DFT results

## TiZr5 (C2/m, #12)
r2SCAN results
density: 6.325 g/cm³
mean distance to the nearest neighbour: 3.002 Å
lattice constant a: 9.624 Å
lattice constant b: 5.240 Å
lattice constant c: 6.153 Å
β of the conventional cell: 121.5 °

## ordered AlP0.4As0.4Sb0.2 (Imm2, #44), at a pressure of 4 GPa
PBEsol results
remark: without LO-TO splitting
highest zone-center phonon: 445 cm⁻¹

## ordered Sr0.5Ca0.5S (R-3m, #166), biaxially strained by +1% in the (10-10) plane
PBEsol results
volume: 24.7 Å³ per atom

## ScTiFe4 (F-43m, #216)
PBEsol results
remark: doubtful
bulk modulus: 160 GPa

## ordered Sc0.5Ga0.25Al0.25N (P4/mmm, #123)
HSE06 results
formation energy: -1.29 eV per atom

## Ba2MgS2Cl2 (I4/mmm, #139)
SevenNet-0 (machine-learned potential) results
bulk modulus: 35 GPa

## B2AsSb (R3m), +2.4% biaxial strain in the (0001) plane
HSE06 results
theoretical band gap: 1.39 eV

## AgCoP (P4/nmm, #129)
PBEsol results
remark: without LO-TO splitting
highest zone-center phonon: 367 cm⁻¹

## Al3As2Sb (P3m1)
RS-DDH results
theoretical smallest direct gap: 1.278 eV

## Mg3HgSSe3 (Amm2)
PBEsol results
theoretical band gap: 1.20 eV

## MgZr3Zn2NiAl2 (Amm2, #38)
PET-OMat-S (machine-learned potential) results
remark: without LO-TO splitting
highest zone-center phonon: 332 cm⁻¹

## CaMgS2 (Cmcm, #63)
PBEsol results
remark: doubtful
hole mass (harmonic mean over directions): 0.497 m_e